DFT results

With GW (G0W0@r2SCAN), we obtain for the point defect N_O (site 1 of 7) in PbFe₂P₄O₁₄ (space group P1̄) (1 out of 28) (remark: not the ground state) a calculated maximum gap around the Fermi energy of 2.925 eV and a calculated electronic gap between occupied and empty levels of 2.925 eV.